Simulation summary

[rev-vdW-DF2] Al(CH3)2ClI* on Al/Cu-terminated η2-CuAl(001), Miller indices in the b < c < a setting (remark: this method missed its lab check): E_form (ref. Al(s), CH4(g), HCl(g), HI(g), H2(g)) = -3.01 eV
[PBEsol] α-cristobalite SiO2(101) surface with 4.9 single silanol groups per nm², band of the O-H stretch of hydrogen-bonded OH bonded to Si (the highest in wavenumber of 3 such; one mode per cell) at the reacting site after the step O-SiMe3* + Sn(NMe2)4 → O-Sn(NMe2)3* + SiMe3(NMe2) (earlier: SiMe3(NMe2) binds at O-H and loses NMe2 as HNMe2), 1.6 nm² cell (remark: the product may have lower forms): d_avg of the bonds involved in the stretching mode = 0.994 Å
[r2SCAN+rVV10] hydroxyl-covered m-HfO2(-111) with terminal OH at 2.3/nm², bridging OH at 2.3/nm² and H2O at 2.3/nm², surface Hf atom (bonded to 6 O, and to Cl of the adsorbate; 2.0 Å below the adsorbate-free surface's top heavy atom) beside intact adsorbed HfCl4, coverage 0.76 per nm² (remark: a bond of the surface opens): minimum bond distance r_min(Hf–O) = 1.99 Å, maximum Hf–O bond length = 2.46 Å, interatomic distance of the Hf-Cl bond (substrate to adsorbate) = 2.69 Å
[r2SCAN] F-43m ZnSe host with iodine incorporated at 3.12% of the selenium lattice positions (6.9×10²⁰ cm⁻³), periodic array of neutral dopants, at the undoped r2SCAN lattice, no spin-orbit coupling (remark: the same calculation in HSE06 missed its lab check; the sampled k-points may miss some valleys): Fermi level with the valence band maximum set to zero = 3.024 eV, optical band gap widening = 1.296 eV, m*_opt (electrons) = 0.393 m0, bare plasma energy = 1.55 eV
[ωB97M-V//ωB97X-D3(BJ)] oxygen-transfer redox reaction IrCl3(g) + N2O(g) → IrOCl3(g) + N2(g) (remark: this method missed its lab check on transition metals' reaction enthalpies; strong spin-orbit coupling is left out): enthalpy of reaction at 298 K = -197.1 kJ mol⁻¹, free enthalpy of reaction ΔrG at 100 °C and 1 bar = -189.1 kJ mol⁻¹, free enthalpy of reaction ΔrG at 200 °C and 1 bar = -187.0 kJ mol⁻¹, free enthalpy of reaction ΔrG at 300 °C and 1 bar = -185.0 kJ mol⁻¹, free enthalpy of reaction ΔrG at 400 °C and 1 bar = -183.0 kJ mol⁻¹
[HISS + transition-state theory with a kT/h prefactor] normal Si-Si bond near the interface between SiO2 and Si0.5Ge0.5(001) strained to the Si lattice constant, 1.6 Å into the Si0.5Ge0.5 from interface 1, total charge 0, reaction: Si-Si + NH3 → Si-NH2 + H-Si (remark: one path at one site in one model; the bonds that change differ from those named; an end point may not be fully relaxed; the start differs between HSE06 and r2SCAN; not checked against measurements): log₁₀ of the forward reaction rate (s⁻¹) including zero-point energy at 125 °C = -20.3, log₁₀ of the forward reaction rate (s⁻¹) including zero-point energy at 400 °C = -6.5
[r2SCAN+rVV10] a bilayer of ZrSSe (S-Zr-Se from the bottom) on PtSe2 in AbC BcA stacking, sites lettered from the bottom, anions in capitals, strained to a common lattice (remark: not checked against measurements): stacking energy relative to AbC AbC = 16.70 meV per unit cell, distance from the top atomic plane of the lower layer to the bottom atomic plane of the upper layer = 3.114 Å, dipole potential step (upper vacuum relative to lower vacuum) = -109.7 mV, in-plane rigid-layer mode frequency = 13.1 cm-1, rigid-layer breathing mode frequency = 29.4 cm-1, bottom-to-top interlayer electron transfer Δn = 1.44 ×10¹² cm⁻²
[r2SCAN+rVV10//rev-vdW-DF2] elementary step CH3OH* → CH3* + OH* on the Rh(111) surface precovered by acetylacetonate (1.3 per nm²), 1.57 nm² cell, acac: acetylacetonate (remark: the same calculation in rev-vdW-DF2 missed its lab check on clean surfaces' barriers; the slab's lower magnetic state isn't used; the clean surface's cell may differ in width): change in transition-state energy from the clean surface, with both energies relative to the gas = -0.07 eV
[PBEsol] (0001)-oriented β-Si3N4 with 6.0 NH2 and 6.0 NH surface species per nm², band of the twist of CH2 bonded to C and N (mixed with the rock of CH3 bonded to C; the lower in wavenumber of 2 such; one mode per cell) at the reacting site before the step N-Hf(NH2)(NEtMe)2* + NH3 → N-Hf(NH2)2(NEtMe)* + HNEtMe (earlier: Hf(NEtMe)4 binds at N-H and loses NEtMe as HNEtMe, then NH3 replaces the grafted group's NEtMe with NH2, releasing HNEtMe), 1.5 nm² cell (remark: not checked against measurements): IR intensity per cell with the field normal to the surface = 0.2 km/mol
[r2SCAN+rVV10] a single B adatom on Ta(110) (remark: not checked against measurements): Eb of the adatom relative to the free atom (negative = bound) = -6.666 eV
[HSE06] germanium (Ge), point defect Co_Ge, at the measured lattice, charge -1, spin 1, about C3v symmetry, nucleus: Ge with 4 Ge at 2.44 to 2.45 Å, 6.18 Å from the atom with the most spin, mean of 6 alike (remark: sensitive to the k-mesh; the isotropic part lacks core polarization): principal HFCC A(⁷³Ge), smallest in magnitude = -4.00 MHz, ⁷³Ge A-tensor principal component (second largest in magnitude) = -4.03 MHz, principal ⁷³Ge HFCC of greatest magnitude = -4.62 MHz
[PBEsol on HSE06 geometries] monoclinic gallium sesquioxide, C_O-Mg_Ga pair, charge +2, spin 1/2, on the O site with 3 Ga at a mean 1.91 Å and the Ga site with 6 O at a mean 2.00 Å, about C1 symmetry, nucleus: Mg with 5 O at 1.95 to 2.11 Å, part of the defect, 3.64 Å from the atom with the most spin (remark: the isotropic part lacks core polarization): ²⁵Mg isotropic hyperfine coupling constant = -0.45 MHz, b(²⁵Mg) = (A∥ − a)/2 = -0.15 MHz
[RPBE//r2SCAN+rVV10] Nb(110) with 7.3 F per nm² on its terrace, etch step *NbOF + *F → NbOF2(g) (the Nb is an adatom, and takes F from the terrace), 1.23 nm² cell (remark: not checked against measurements; a higher saddle may lie on the way; a structure isn't fully relaxed; its electronic state is in doubt): forward activation energy = 0.25 eV
[HSE06] theta-aluminum(III) oxide, Hf_Al-N_O pair, charge -1, spin 1/2, on the Al site with 6 O at a mean 1.93 Å and the O site with 4 Al at a mean 1.93 Å, about Cs symmetry, nucleus: N with 3 Al at 1.80 to 1.95 Å and 1 Hf at 2.02 Å, part of the defect, 2.02 Å from the atom with the most spin: ¹⁴N HFC principal value Aii (lowest in magnitude) = 0.28 MHz, nitrogen-14 hyperfine interaction tensor eigenvalue with the middle absolute value = 0.60 MHz, A(¹⁴N) principal value (largest in magnitude) = 1.25 MHz, core spin-polarisation contribution to the ¹⁴N Fermi contact term = 0.33 MHz
[HSE06 ΔSCF on r2SCAN geometries] cubic diamond (carbon), Be_C-H_i pair, charge -1, atom: C with 3 C at 1.51 Å and 1 Be at 1.59 Å, 1.6 Å from the defect (remark: such values missed their lab check; one k-point can split like atoms by about 0.3 eV): C 1s core-level shift (CLS) referenced to the ideal bulk crystal = -3.22 eV
[harmonic transition-state theory on RPBE//rev-vdW-DF2] bond-breaking step SiH3SiH2SiH2* → SiH2SiH2* + SiH3* on the Mo/Si-terminated (110) slab of tetragonal MoSi2: common logarithm of the rate constant of the back reaction in s⁻¹ per site, at 300 °C and unit coverages = 10.3
[LAK ΔSCF on r2SCAN geometries] amorphous In-Zn-O with In:Zn = 2:1, O atom (of a hydroxyl; neighbours Zn at 2.05 Å (which has 5 O), In at 2.20 Å (6 O); H at 0.969 Å; 0.97 Å from the defect) at interstitial H (charge +1; as a hydroxyl; nearest metals Zn at 2.4 Å, In at 2.6 Å, In at 2.8 Å, In at 2.8 Å and In at 3.4 Å) (remark: a learned potential made the glass; includes a lasting rearrangement of the glass; without the cell's charged background, about 0.2 eV higher per unit of positive charge): ΔBE(O 1s) relative to the O mean in the defect-free film = 1.59 eV
[ωB97M-V/SMD//B3LYP-D4] Si-O bond breaking by H3PO4(aq) in SiO2 modeled as a SiF3-OSiF3 cluster, 3 further explicit waters, etchant at 1 mol/L, associative path (remark: this method missed its lab check): maximum Gibbs energy rise from the reactants or any minimum to a later transition state at 25 °C = 39.6 kJ mol⁻¹, decadic logarithm of the Eyring–Polanyi rate per bond in s⁻¹ at 25 °C with etchant at 1 mol dm⁻³ = 5.8, log_10 of the per-bond second-order Eyring rate constant (M⁻¹ s⁻¹) at 25 °C in the dilute limit = 7.3
[rev-vdW-DF2 with spin-orbit coupling] 6L MoS2 with AbA-BcB-CaC-AbA-BcB-AbA stacking, sites lettered from the bottom, anions in capitals (remark: not checked against measurements): calculated band-gap energy = 0.82 eV
[r2SCAN] Ta4N5 [I4/m], V impurity, rich limits set by the pure elements or spontaneous vacancies, ignoring other compounds (remark: not checked against measurements): activation energy for interstitial diffusion at equilibrium under Ta-rich conditions, referenced to the most stable site = 5.22 eV, activation energy for interstitial diffusion at equilibrium under N-rich conditions, referenced to the most stable site = 7.18 eV
[HSE06] 4H-carborundum [P63mc], Si_C-Ti_Si pair, 4H polytype, charge +1, spin 1/2, on the quasi-cubic site of C and the quasi-cubic site of Si, about C3v symmetry, nucleus: C with 4 Si at 1.88 to 1.89 Å, 3.31 Å from the atom with the most spin, mean of 3 alike: A_iso(¹³C) = 7.86 MHz, dipolar part of the ¹³C hyperfine interaction, (A∥ − A_iso)/2 = 2.82 MHz, Voronoi atomic spin population ρ = 0.026 electrons, spin-up minus spin-down s occupation in the atom's PAW sphere = 0.002 electrons, PAW-sphere p spin population of the atom = 0.015 electrons
[a mean-field microkinetic model on r2SCAN+rVV10//rev-vdW-DF2 (worse than guessing on published processes)] three-reactant thermal ALD of platinum on the Pt(111) facet, with a PtF6 dose, then a NH3 dose, then a H2 dose, doses: 10 Pa for 2 s then 100 Pa for 10 s then 100 Pa for 10 s, with 5 s purges (remark: this model missed its lab check; saturation is unsure, as dense layers rebuild the surface; self-limited growth; the outcome rests on a by-product's vapour pressure, which is very unsure): net areal density of Pt atoms added per cycle at 200 °C = 3.1 atoms/nm²
[a collision-limit estimate on r2SCAN-D4//PBE0-D3(BJ)] the gas-phase reaction HfCpF3 → HfCpF2 + F (remark: not checked against measurements): log10(k∞,max/s⁻¹) at 200 °C = -54.0, log10(k∞,max/s⁻¹) at 300 °C = -41.6, log10(k∞,max/s⁻¹) at 400 °C = -32.9
[rev-vdW-DF2] bare tetragonal SrTiO3(001), TiO2-ended, ordered monolayer of the amine C8H19N (R-NH2 → RNH2*, R = octyl), 4.95 molecules per nm², 3 per cell: number of tail bonds in the gauche conformation = 0 per cell, ⟨N_bonds⟩ (molecule–surface) = 1 per molecule, avg. bond length, adsorbate N to substrate Ti = 2.29 Å
[ωB97X-D3(BJ)] transition state for the gas-phase ligand-exchange reaction GeH4 + SiH2I2 → GeH3I + SiH3I, singlet path: d(Ge–H) of the breaking bond = 1.75 Å, Mayer bond order of the breaking Ge–H bond = 0.36, d(Si–I) of the breaking bond = 2.83 Å, Mayer bond order of the breaking Si–I bond = 0.57, d(Ge–I) of the forming bond = 3.00 Å, MBO of the forming Ge–I bond = 0.44
[HSE06-D3(BJ)//r2SCAN+rVV10] MgF2 (110), reaction Mg* + 2 F* + Htfac(g) → Mg vacancy + MgF(tfac)(g) + HF(g) (tfac = trifluoroacetylacetonate) at a top Mg atom (originally bonded to 5 F), 1.58 nm² cell (remark: r2SCAN+rVV10 missed its lab check on which materials etch): ΔE_rxn per atom removed (overall reaction) = 5.06 eV
[r2SCAN ΔSCF on r2SCAN+rVV10 geometries] O-covered Ir(111) (0.25 ML, fcc sites, 2×2), C atom (bonded to 3 H and N; one of 2 alike) of intact adsorbed SiH3(NMe2), coverage 0.98 per nm² (remark: its lab check passed, but had no case like this; at best metastable, as a reacted form is lower): C 1s binding energy (referenced to the Fermi level, calibrated to one measured line) = 285.06 eV
[r2SCAN molecular dynamics] (100) face of Si0.5Ge0.5 with a dimer reconstruction of 2×1 periodicity and one chemisorbed chlorine per dimer atom, one impact of a neutral 15 eV Ar atom, incident along the normal, aimed at a point 0.1 Å from the highest Si atom, on a line that passes 0.64 Å from Cl 1.9 Å above the top and 0.10 Å from Si at the top, slab at 0 K, depths below the host's highest atom, negative above it (remark: one trajectory, not a mean): total kinetic energy of the slab atoms after 476.3 fs = 4.05 eV
[PBE0-D3(BJ)/SMD//B3LYP-D4] H2O2-mediated Ti–O bond scission in the TiO2 model cluster Ti(OH)2F-OTi(OH)3 in water without cleavage of the etchant's O–O bond, 3 further explicit waters, etchant at 1 mol/L, a path on which the metal first binds the new group (remark: this method missed its lab check; includes the metal's uptake of water; the metal may hold too few waters; forms with a further bridge, which can be much lower, were left out): relative Gibbs energy of the pre-reactive complex (25 °C, separated reactants as zero) = 0.0 kJ mol⁻¹, ΔG‡(TS1) vs. separated reactants (Ti–O formation + H transfer, 25 °C) = 18.5 kJ mol⁻¹, G(first intermediate) − G(separated reactants) at 25 °C (intermediate with the bond intact and a new non-water group on the metal) = -19.2 kJ mol⁻¹, relative Gibbs energy of TS2 (hydrogen transfer, 25 °C, separated reactants as zero) = -19.0 kJ mol⁻¹, Gibbs energy of the 2nd intermediate with respect to the infinitely separated reactants at 25 °C (bond retained, new group other than water coordinated to the metal) = -39.2 kJ mol⁻¹, G(TS3, H transfer) − G(isolated reactants) at 25 °C = -12.9 kJ mol⁻¹
[PBEsol on HSE06 geometries] wurtzite AlN [P63mc], Pt on Al's site, charge -1, spin 1, about Cs symmetry, nucleus: Al with 4 N at 1.82 to 1.90 Å, 3.04 Å from the atom with the most spin, mean of 2 alike: ²⁷Al quadrupolar coupling constant = -5.03 MHz, Voronoi atomic spin population ρ = 0.015 electrons
[r2SCAN+rVV10//rev-vdW-DF2] RuCl2(CO)3* + AlH2* -> RuCl(CO)3* + AlH2Cl* on Al/Ru-terminated RuAl (110) (remark: the same calculation in rev-vdW-DF2 missed its lab check; the slab's lower magnetic state isn't used): activation barrier with respect to the separately adsorbed reactants = 0.95 eV
[ωB97M-V/C-PCM//B3LYP-D4 with no outer waters] aqueous-phase ligand exchange [Au(C2H3N3)(OH)] + C2H2N3⁻ ⇌ [Au(C2H2N3)2]⁻ + H2O, ligand, in any protonation state: 1,2,4-triazole (remark: the same calculation in ωB97M-V/SMD missed its lab check): log10 of the stability constant at 25 °C = 15.6